First-principles data

| Formula | Space group | System | Functional | Result |
|---|---|---|---|---|
| β′-Mg9Si5 | - | C interstitial defect (C_i) | the study of a defect (r²SCAN, against HSE06's band edges) | defect's formation energy in mid-gap, under the growth that favours it 2.17 eV; interstitial's formation energy in mid-gap, from its element 1.57 eV |
| SrAlSiN3 | Cc | - | HSE | computed band gap 4.6 eV |